pristine RuAl(110), N atom (bonded to 2 C and Zr; N-C 1.43 Å, N-Zr 2.08 Å) of intact adsorbed Zr(NMe2)4, coverage 1.00 × 10¹⁴ cm⁻² by PBEsol ΔSCF on r2SCAN+rVV10 geometries (remark: its lab check passed, but had no case like this) => core-level N 1s binding energy (from the Fermi level, calibrated to one measured line) 398.21 eV
bare CoSi2(111), ending in a Si-Co-Si trilayer, N atom (bonded to H and 2 C, and to Si of the surface) of intact adsorbed HNMe2, coverage 0.91 per nm² by PBEsol ΔSCF on r2SCAN+rVV10 geometries (remark: its lab check passed, but had no case like this) => core-level N 1s binding energy (from the Fermi level, calibrated to one measured line) 400.82 eV
(0001)-oriented β-Si3N4 with surface concentrations of 6.0 × 10¹⁴ NH2/cm² and 6.0 × 10¹⁴ NH/cm², surface N atom (bonded to 2 H and Si, and to Cl of the adsorbate; level with the adsorbate-free surface's top heavy atom) beside intact adsorbed ClF3, coverage 0.67 × 10¹⁴ cm⁻² by PBEsol ΔSCF on r2SCAN+rVV10 geometries (remark: its lab check passed, but had no case like this; at best metastable, as a reacted form is lower) => core-level N 1s binding energy (from the vacuum level of the adsorbate-free surface, calibrated to one measured line) 403.48 eV, core-level N 1s binding-energy shift (relative to the substrate's own line) 2.93 eV
(101) surface of α-cristobalite SiO2 with a single-silanol density of 4.9 nm⁻², N atom (in C6H18HfMgN3O; bonded to 2 C, Hf and Mg) of the adsorbed product of the step Mg-O-H* + Hf(NMe2)4 → Mg-O-Hf(NMe2)3* + HNMe2 (earlier: MgCp2 binds at O-H and loses Cp as CpH, then H2O replaces the grafted group's Cp with OH, releasing CpH), coverage 0.61 × 10¹⁴ cm⁻² by HSE06 ΔSCF on r2SCAN+rVV10 geometries (remark: its lab check passed, but had no case like this; the product may have lower forms) => core-level N 1s binding energy (from the vacuum level of the adsorbate-free surface, calibrated to one measured line) 404.04 eV
clean Cu(111), N atom (bonded to 3 C; one of 2 alike) of intact adsorbed 1,3-dimethylimidazol-2-ylidene, coverage 1.14 × 10¹⁴ cm⁻² by r2SCAN ΔSCF on r2SCAN+rVV10 geometries (remark: its lab check passed, but had no case like this; the hole is probably overscreened in this small cell) => core-level N 1s binding energy (from the Fermi level, calibrated to one measured line) 401.00 eV
Mo(110), with half a layer of O in threefold hollows (2×1), N atom (bonded to 2 C, and to 2 Mo of the surface) of intact adsorbed pyridine, coverage 0.89 per nm² by r2SCAN ΔSCF on r2SCAN+rVV10 geometries (remark: its lab check passed, but had no case like this) => core-level N 1s binding energy (from the Fermi level, calibrated to one measured line) 399.29 eV
hydroxyl-covered monoclinic HfO2(001) with a bridging OH density of 7.6 × 10¹⁴ cm⁻², N atom (in C8H25HfN4; bonded to 2 C and Hf; one of 2 alike) of reacted Hf(NMe2)4 (turned into C8H25HfN4 (with H from the slab, on Hf and O)), coverage 0.95 × 10¹⁴ cm⁻² by HSE06 ΔSCF on r2SCAN+rVV10 geometries (remark: its lab check passed, but had no case like this; other products may be lower) => core-level N 1s binding energy (from the vacuum level of the adsorbate-free surface, calibrated to one measured line) 402.84 eV
(111)-oriented TiN with O on every N site of the next growth layer and H attached to one of every three such O atoms, N atom (in C6H20N3Sn, which has no bond to the surface; bonded to 2 C and Sn) of reacted Sn(NMe2)4 (split into C6H20N3Sn (with H2 from the slab, with no bond to the surface) and C2H7N (with H from the slab, with no bond to the surface)), coverage 1.08 × 10¹⁴ cm⁻² by r2SCAN ΔSCF on r2SCAN+rVV10 geometries (remark: its lab check passed, but had no case like this; an idealized termination; other products may be lower; the hole is probably overscreened in this small cell; a charge-transfer final state, so the main line may lie higher) => core-level N 1s binding energy (from the Fermi level, calibrated to one measured line) 398.74 eV, core-level N 1s binding-energy shift (relative to the substrate's own line) 1.52 eV, final-state (screening) part of the N 1s shift (relative to the substrate's own line) 2.42 eV